crystal, symmetry, system, method, remark, result
monoclinic HfO2, P21/c, "S on O's site next to interstitial H, charge +3, at a 3-fold site of O, C1 symmetry, atom: the defect's S, with 1 O and 3 Hf as neighbours", r2SCAN, -, on-site force constant along the stiffest axis (all other atoms fixed) 27.0 eV/Å²; on-site force constant along the intermediate principal axis (all other atoms fixed) 14.5 eV/Å²; minimum principal value of the onsite force-constant tensor Φ_ii (all other atoms clamped) 9.88 eV/Å²
one As atom filling a single Pt vacancy 1.0 Å beneath the Si-terminated (011) facet of PtSi, -, "axes b < a < c, As relaxes off the site", rev-vdW-DF2, this method missed its lab check on pure metals, "ΔE_sub (As from AsH3(g) − 3/2 H2(g), Pt to Pt(s)) 0.52 eV; E_seg (vs. equivalent site 4.0 Å deep, negative when this site is preferred) -1.76 eV"
monoclinic ZrO2, P2_1/c, "Y at the Zr position (Y_Zr), in its lowest form at each charge", HSE06, not checked against measurements, "Ω_rel for q = -1 with E_F at the valence-band maximum 6.4 Å^3; relaxation volume in charge state -1 with the Fermi level at the conduction band minimum 7.0 Å^3; formation energy shift per percent of tensile biaxial (001) strain, q = -1, at E_F = E_V -152 meV/%; strain coefficient of the formation energy for uniaxial stress along [100], tension positive, charge state q = -1, E_F = VBM -71 meV/%"
bare Ru(0001) surface, -, "reaction Ru(chd)(CO)3 → Ru(chd)(CO)2* + CO* (Ru(chd)(CO)3 = tricarbonyl(1,3-cyclohexadiene)ruthenium) at a full inhibitor layer of aniline (bound by aniline → C6H6N* + ½ H2; 1.9 per nm²), 1.57 nm² cell, gas at 10 Pa", transition-state theory on r2SCAN+rVV10, "not checked against measurements; from a constrained structure, not a true saddle; with estimated vibrations", "log10 of the site-normalised net rate (s⁻¹) at 150 °C, parallel reactions not considered 4.2; log10 of the site-normalised net rate (s⁻¹) at 250 °C, parallel reactions not considered 4.2; log10 of the site-normalised net rate (s⁻¹) at 350 °C, parallel reactions not considered 4.1"
non-crystalline Ga2O3, -, "O atom (neighbours Ga at 1.82 Å (which has 5 O), Ga at 1.91 Å (5 O), Ga at 2.20 Å (6 O)), defect-free, quenched sample 4, rearranged to a lower form, 1 eV broadening, energy scale calibrated to ZnO's measured peak", r2SCAN with a full core hole, such values missed their lab check; a learned potential made the glass, "O K-edge XANES onset energy at σ = 0.25 Mb 532.17 eV; center of gravity of the O K-edge absorption from 528 to 548 eV 538.55 eV; X-ray absorption peak energy E_p (O K edge, 1st of 2 peaks) 533.9 eV; O K-edge NEXAFS peak energy (2nd peak out of 2) 539.5 eV"
CF2 adsorbed on bare Al(111), -, "coverage 0.91 per nm², intact", vdW-DF2, "at best metastable, as a reacted form is lower in r2SCAN+rVV10", shortest bond from adsorbate C to surface Al 2.09 angstrom
surface reaction NH3_ads → NH2_ads + H_ads on Mo(110) with 1.1 × 10¹⁴ cm⁻² of preadsorbed C6H6, -, 1.75 nm² cell, rev-vdW-DF2, this method missed its lab check on clean surfaces' barriers; any barrier to entering the layer is left out, E_TS relative to the gas-phase reactant -0.26 eV
amorphous InGaZnO4 (cooled at 3 K/ps), -, "O atom (bonded to 1 In, 1 Ga and 2 Zn; to 1 In, 1 Ga and 1 Zn without the defect; 3.96 Å from the defect) at interstitial H (charge -1; as H on metal; nearest metals Zn at 1.7 Å, Zn at 1.9 Å, In at 2.2 Å, Ga at 2.7 Å and Ga at 3.1 Å)", LAK on r2SCAN geometries, such values missed their lab check; a learned potential made the glass; usually not the lowest form at this charge; includes a lasting rearrangement of the glass, ¹⁷O quadrupole coupling C_Q (eQV_zz/h) -2.65 MHz
CuCl2(001) facet, -, "reaction Cu(THF)2* + 2 Cl* → Cu vacancy + CuCl2(THF)2(g) at a top Cu atom (originally bonded to 4 Cl), 1.67 nm² cell", HSE06-D3(BJ)//r2SCAN+rVV10, not checked against measurements; a lower magnetic state may exist; a state may be metastable; its electronic state is in doubt, ΔE_des of the etch product 2.45 eV
Si, Fd-3m, "under a constant hydrostatic pressure of 8 GPa, in tension along [100], other stresses relaxed, stress and strain counted from the hydrostatic state", PBEsol, -, true tensile stress at 1% strain 1.27 GPa; true tensile stress at 2.5% strain 3.24 GPa; true tensile stress at 5% strain 6.74 GPa; true tensile stress at 7.5% strain 10.4 GPa; true tensile stress at 10% strain 14.1 GPa; true tensile stress at 12.5% strain 17.8 GPa
"bare Mo(110) vs. β-Si3N4(0001) (6.0 nm⁻² OH, 6.0 nm⁻² NH)", -, "initial uptake of MoO2Cl2 after the inhibitor (dimethylamino)trimethylsilane (100 Pa; a layer with a one-molecule gap in each cell wherever it stays), precursor at 10 Pa", transition-state theory on r2SCAN+rVV10 (no better than guessing on published processes), "this method missed its lab check on sticking probabilities; first steps on ideal surfaces, not a film's selectivity; the slab has a lower form; this approach missed its lab check on selectivity; uptake on Mo(110) may be too high; uptake on hydroxylated Si3N4 may be too high", "log₁₀ of the uptake selectivity ratio, Mo(110) over hydroxylated Si3N4, at 250 °C 3.4; log₁₀ of the uptake selectivity ratio, Mo(110) over hydroxylated Si3N4, at 400 °C 3.6; log₁₀ of the uptake selectivity ratio, Mo(110) over hydroxylated Si3N4, at 550 °C 3.6"
F-terminated α-cristobalite SiO2(101) (4.9 F nm⁻²), -, "etch step (*O)3SiF + CH3F(g) → (*O)2SiF2 + *OCH3 (CH3F breaking the Si-O back bond), 1.63 nm² cell", HSE06-D3(BJ)//r2SCAN+rVV10, r2SCAN+rVV10 missed its lab check on barriers, ΔE‡ relative to the adsorbed reactants 2.92 eV; E_TS (relative to separated reactants) 2.69 eV; back-reaction barrier 2.43 eV; overall activation energy (maximum energy increase from any state to any subsequent state) 2.92 eV